Computed values

DFT (r2SCAN) run on ferroelectric LiNbO3 (R3c) finished: ion-clamped dielectric constant = 4.90, minimum optical vibrational frequency = 156 cm^-1, maximum zone-center phonon frequency with LO-TO splitting = 889 cm^-1, reciprocal effective permittivity for polarons (1/ε∞ − 1/ε0) = 0.175; vs measured: electronic permittivity 4.5 (single crystal, at 1060 nm, square of refractive index at 1.06 um)
DFT (r2SCAN) run on Ca1 F6 Si1 (No. 148) finished: ion-clamped dielectric constant = 1.89, lowest optical phonon frequency at Γ = 93 cm^-1, maximum zone-center phonon frequency with LO-TO splitting = 838 cm^-1
DFT (r2SCAN) run on K2NiF4-type Ba2ZrS4 finished: ion-clamped dielectric constant = 6.37, minimum optical vibrational frequency = 54 cm^-1, maximum zone-center phonon frequency with LO-TO splitting = 428 cm^-1
DFT (r2SCAN) run on Bi1 Cl4 Li1 (No. 2) finished: ion-clamped dielectric constant = 3.84
hybrid DFT (HSE06) run on KSbO2 (C2/c) finished: ion-clamped dielectric constant = 3.29, lowest optical phonon frequency at Γ = 59 cm^-1, maximum zone-center phonon frequency with LO-TO splitting = 675 cm^-1
DFT (r2SCAN) run on F1 I1 O2 (No. 9) finished: ion-clamped dielectric constant = 3.32, lowest optical phonon frequency at Γ = 98 cm^-1, maximum zone-center phonon frequency with LO-TO splitting = 913 cm^-1, average frequency ω_avg of the polar lattice vibrations = 192 cm^-1
DFT (r2SCAN) run on Al1 Br4 Na1 (No. 121) finished: ion-clamped dielectric constant = 2.76
DFT (r2SCAN) run on N1 Na1 Sn1 (No. 186) finished: ion-clamped dielectric constant = 7.44, minimum optical vibrational frequency = 20 cm^-1, maximum zone-center phonon frequency with LO-TO splitting = 540 cm^-1, vibrational frequency of sodium moving in phase with its own copies = 171 cm^-1
DFT (r2SCAN) run on AlTiTaO6 (P312) finished: ion-clamped dielectric constant = 5.50, lowest optical phonon frequency at Γ = -36 cm^-1, maximum zone-center phonon frequency with LO-TO splitting = 832 cm^-1
DFT (r2SCAN) run on C2 Cl2 N2 S2 Ti1 (No. 14) finished: ion-clamped dielectric constant = 5.30
DFT (r2SCAN) run on Ag1 Cl3 Mg1 (No. 63) finished: ion-clamped dielectric constant = 3.47, minimum optical vibrational frequency = 42 cm^-1, maximum zone-center phonon frequency with LO-TO splitting = 371 cm^-1, vibrational frequency of silver moving in phase with its own copies = 67 cm^-1
DFT (r2SCAN) run on Cl3 Sc2 (No. 12) finished: ion-clamped dielectric constant = 7.07
DFT (r2SCAN) run on Hf1 Li1 Te3 Tl1 (No. 63) finished: ion-clamped dielectric constant = 11.72, minimum optical vibrational frequency = 18 cm^-1, maximum zone-center phonon frequency with LO-TO splitting = 394 cm^-1, refractive index for light polarised along the slowest principal axis = 3.69, max. principal BEC of Hf = 8.35 e
DFT (r2SCAN) run on Cu1 Na2 S4 Sb1 (No. 121) finished: ion-clamped dielectric constant = 7.03, minimum optical vibrational frequency = 47 cm^-1, maximum zone-center phonon frequency with LO-TO splitting = 395 cm^-1, vibrational frequency of sodium moving in phase with its own copies = 113 cm^-1
DFT (PBEsol) run on Ba1 La2 O5 Zn1 (No. 140) finished: ion-clamped dielectric constant = 4.91, lowest optical phonon frequency at Γ = 65 cm^-1, maximum zone-center phonon frequency with LO-TO splitting = 622 cm^-1, average frequency ω_avg of the polar lattice vibrations = 143 cm^-1
hybrid DFT (HSE06) run on B2 Ca1 Mg1 O6 Rb2 (No. 164) finished: ion-clamped dielectric constant = 2.80, lowest optical phonon frequency at Γ = 77 cm^-1, maximum zone-center phonon frequency with LO-TO splitting = 1302 cm^-1